1. Sn2LaNaO6 (P4/mmm): GGA-PBEsol (remark: doubtful) reciprocal of the direction-averaged inverse hole effective mass 2.041 m_0
2. K2PtBr4 (potassium tetrabromoplatinate(II)) (P4/mmm), (001) in-plane biaxial strain of +1.6%: GGA-PBE (remark: doubtful) reciprocal of the direction-averaged inverse hole effective mass 4.383 m_0